{"compound": "CrMo2NRh", "space_group": "P4/mmm, No. 123", "method": "DFT-PBEsol", "lowest optical-branch frequency at the BZ center (negative for an imaginary mode) [cm⁻¹]": -96.71}
{"compound": "AuI5Na4", "space_group": "R-3m, No. 166", "method": "SevenNet-0 (machine-learned potential)", "lowest optical-branch frequency at the BZ center (negative for an imaginary mode) [cm⁻¹]": -41.20}
{"compound": "FePd2Zr", "space_group": "I4/mmm, No. 139", "method": "EAM (force field)", "lowest optical-branch frequency at the BZ center (negative for an imaginary mode) [cm⁻¹]": 138.3}
{"compound": "Co7Pt2Y3", "space_group": "R-3m, No. 166", "method": "DFT (r2SCAN)", "lowest optical-branch frequency at the BZ center (negative for an imaginary mode) [cm⁻¹]": 45.32}
{"compound": "Ca2Ge3InIr4", "space_group": "P-4m2, No. 115", "method": "DFT-PBEsol", "lowest optical-branch frequency at the BZ center (negative for an imaginary mode) [cm⁻¹]": 47.32}
{"compound": "Zn2Pd3Pt3", "space_group": "Pmmm", "method": "DFT-PBEsol", "lowest optical-branch frequency at the BZ center (negative for an imaginary mode) [cm⁻¹]": 80.46}
{"compound": "LaLuO3", "space_group": "R-3c", "method": "SevenNet-l3i5+D3(BJ) (machine-learned potential)", "lowest optical-branch frequency at the BZ center (negative for an imaginary mode) [cm⁻¹]": -92.39}
{"compound": "Co2V3", "space_group": "C2/c, No. 15", "method": "DFT-PBEsol", "lowest optical-branch frequency at the BZ center (negative for an imaginary mode) [cm⁻¹]": 13.57}
{"compound": "Li2TeI6", "space_group": "R-3", "method": "PET-MAD-S 1.6+D3(BJ) (machine-learned potential)", "lowest optical-branch frequency at the BZ center (negative for an imaginary mode) [cm⁻¹]": 54.26}
{"compound": "Mn2Pb2Yb", "space_group": "I4/mmm, No. 139", "method": "DFT-PBEsol", "remark": "not the ground state", "lowest optical-branch frequency at the BZ center (negative for an imaginary mode) [cm⁻¹]": 47.80}
{"compound": "AuO2Sr", "space_group": "R-3m, No. 166", "method": "MACE-MPA-0 (machine-learned potential)", "lowest optical-branch frequency at the BZ center (negative for an imaginary mode) [cm⁻¹]": 82.02}
{"compound": "SrCd2As2", "space_group": "P-3m1", "system": "+1.6% uniaxial strain along [0001]", "method": "SevenNet-0 (machine-learned potential)", "lowest optical-branch frequency at the BZ center (negative for an imaginary mode) [cm⁻¹]": 51.45}
{"compound": "CGa2Ti6", "space_group": "Fm-3m, No. 225", "method": "MACE-MPA-0 (machine-learned potential)", "lowest optical-branch frequency at the BZ center (negative for an imaginary mode) [cm⁻¹]": 98.80}
{"compound": "RbPtO6I", "space_group": "P312", "method": "MACE-MPA-0 (machine-learned potential)", "lowest optical-branch frequency at the BZ center (negative for an imaginary mode) [cm⁻¹]": 59.81}
{"compound": "C26H18Se2", "space_group": "P-1, No. 2", "method": "r2SCAN+D3(BJ)", "lowest optical-branch frequency at the BZ center (negative for an imaginary mode) [cm⁻¹]": 26.76}
{"compound": "Cs3FO4S", "space_group": "I4/mcm, No. 140", "method": "DFT-PBEsol", "lowest optical-branch frequency at the BZ center (negative for an imaginary mode) [cm⁻¹]": 25.19}
{"compound": "Co3Ti2Zn", "space_group": "P-3m1, No. 164", "method": "SevenNet-0 (machine-learned potential)", "lowest optical-branch frequency at the BZ center (negative for an imaginary mode) [cm⁻¹]": 70.42}
{"compound": "C2SiTi", "space_group": "P63mc, No. 186", "system": "same cell size and shape as HfSiC2", "method": "DFT-PBEsol", "lowest optical-branch frequency at the BZ center (negative for an imaginary mode) [cm⁻¹]": 94.08}
{"compound": "TiWO5", "space_group": "Cm", "method": "PET-OMat-S (machine-learned potential)", "lowest optical-branch frequency at the BZ center (negative for an imaginary mode) [cm⁻¹]": 81.72}
{"compound": "TlPbGeO3F", "space_group": "P-6m2", "method": "SevenNet-l3i5 (machine-learned potential)", "lowest optical-branch frequency at the BZ center (negative for an imaginary mode) [cm⁻¹]": -162.0}
{"compound": "P4Sc5Se", "space_group": "R-3m, No. 166", "method": "MACE-MPA-0 (machine-learned potential)", "lowest optical-branch frequency at the BZ center (negative for an imaginary mode) [cm⁻¹]": 91.27}
{"compound": "CoInSb", "space_group": "F-43m, No. 216", "method": "SevenNet-0 (machine-learned potential)", "lowest optical-branch frequency at the BZ center (negative for an imaginary mode) [cm⁻¹]": 119.2}
{"compound": "K3LuH2F4", "space_group": "C2/m", "method": "DFT-PBEsol", "lowest optical-branch frequency at the BZ center (negative for an imaginary mode) [cm⁻¹]": 61.94, "ε∞ (isotropic average)": 2.350, "directionally averaged long-wavelength refractive index": 1.533}
{"compound": "Fe5MnNi6", "space_group": "Cmmm, No. 65", "method": "MEAM (force field)", "lowest optical-branch frequency at the BZ center (negative for an imaginary mode) [cm⁻¹]": 103.9}
{"compound": "BaNbO6ScSn", "space_group": "R3m, No. 160", "method": "SevenNet-0 (machine-learned potential)", "lowest optical-branch frequency at the BZ center (negative for an imaginary mode) [cm⁻¹]": 38.55}
{"compound": "MnNi3S4", "space_group": "P-43m, No. 215", "method": "GAM", "lowest optical-branch frequency at the BZ center (negative for an imaginary mode) [cm⁻¹]": 122.8}
{"compound": "Pd6AuPt", "space_group": "P4/mmm", "method": "EAM (force field)", "lowest optical-branch frequency at the BZ center (negative for an imaginary mode) [cm⁻¹]": 77.44}
{"compound": "Hg7Se5Te2", "space_group": "R3m", "method": "PET-OMAD-S (machine-learned potential)", "lowest optical-branch frequency at the BZ center (negative for an imaginary mode) [cm⁻¹]": 11.61}
{"compound": "Au8AgPb2", "space_group": "C2/m", "method": "PET-OMAD-S (machine-learned potential)", "lowest optical-branch frequency at the BZ center (negative for an imaginary mode) [cm⁻¹]": 34.23}
{"compound": "NiPtRu4Ta2", "space_group": "P4/mmm, No. 123", "method": "SevenNet-0 (machine-learned potential)", "lowest optical-branch frequency at the BZ center (negative for an imaginary mode) [cm⁻¹]": 57.94}
{"compound": "BFe3", "space_group": "I-42m, No. 121", "method": "PET-OMat-S (machine-learned potential)", "lowest optical-branch frequency at the BZ center (negative for an imaginary mode) [cm⁻¹]": -61.93}
{"compound": "CrMnPd6", "space_group": "P4/mmm", "method": "PET-OMat-S (machine-learned potential)", "lowest optical-branch frequency at the BZ center (negative for an imaginary mode) [cm⁻¹]": 91.54}